First-principles data

We ran r²SCAN+SOC on the Cu1 Pt3(1 1 0) surface (P4/mmm) (9.7-Å-thick slab) and found that its electron work function is 5.48 eV. When the (10-10) surface of HfNiAuAl (P-3m1) (3.7 Å film) is calculated with HISS, the electron work function is 3.85 eV. We ran HSE12+SOC on a (101) film of Lu2BiO2 (about 7 Å thick (on the ordered crystal's own axes), with Y for the outermost Lu) (remark: doubtful) and found that its electron work function is 2.45 eV. When the Mo2 Ta1(1 1 0) surface (P4/mmm) (9.0-Å-thick slab) is calculated with GGA-PBEsol, the electron work function is 4.60 eV. We ran HSEsol+SOC on the Au1 Cu1 Sr2(0 1 0) surface (P2$_1$/m) (6.7-Å-thick slab) and found that its electron work function is 2.83 eV. When the Ba2 Mg1 Sn6(10$\bar{1}$0) surface (P$\bar{3}$m1) (6.0-Å-thick slab) is calculated with MVS, the electron work function is 3.23 eV. We ran r2SCAN meta-GGA on the (100) surface of EuIn2Ir4Ge4 (I-42m) (10.4 Å film) and found that its electron work function is 4.61 eV. When the nickel carbide(11$\bar{2}$0) surface (P6$_3$22) (11.3-Å-thick slab) is calculated with GAM, the electron work function is 4.38 eV. When the Ag4 Cu1 La5(1 0 1) surface (P4/mmm) (7.2-Å-thick slab) is calculated with GGA-PBEsol, the electron work function is 3.22 eV. We ran GGA-PBEsol on the (10-11) surface of CoNi4 (R-3m) (6.3 Å film) and found that its electron work function is 4.88 eV. We ran AM05 on a (110) thin film of Al1 Co1 Fe4 (approx. thickness 8 Å, Sn instead of the outermost Al) and found that its electron work function is 4.40 eV. We ran WC on the Cu2 Zn1 Zr1(1 1 0) surface (Fm$\bar{3}$m) (10.8-Å-thick slab) and found that its electron work function is 3.71 eV.